Simulation summary

Al7N2P3As2 (space group No. 44) by DFT (PBEsol) => calculated direct band gap 0.311 eV
Al2S2Te (space group I41md), on the lattice of Ga2S2Te by r2SCAN meta-GGA => calculated direct band gap 3.282 eV
GaAlN2 (space group P3m1) by DFT (PBE) => calculated direct band gap 2.556 eV
BaSr2Sn3O9 (space group No. 123), biaxial ε_∥ = +1.6%, (001) plane by DFT (PBEsol) => calculated direct band gap 1.576 eV
Na2Ge2Se5 (space group No. 63) by DFT (PBEsol) => calculated direct band gap 1.603 eV
CaZn2O3 (space group No. 5) by PBE0@PBE => calculated direct band gap 4.156 eV
2H-cuprous aluminate (space group No. 194) by r2SCAN meta-GGA => calculated direct band gap 2.885 eV
Cd2SnMgO4 (space group Pmm2), +0.8% biaxial strain in the (001) plane by GLLB-SC => calculated direct band gap 2.750 eV
molybdenum ditelluride, ultrathin sheet by PBE+SOC => calculated direct band gap 1.044 eV
defect chalcopyrite ZnGa2Se4 (space group I-4) by HSE06@PBE => calculated direct band gap 2.395 eV [experiment: band gap 2.2 eV (defect chalcopyrite, 298 K, approximate)]
AlBN2 (space group No. 156) by HSEsol => calculated direct band gap 3.055 eV
BiSb3Se6, ultrathin sheet by LAK => calculated direct band gap 1.293 eV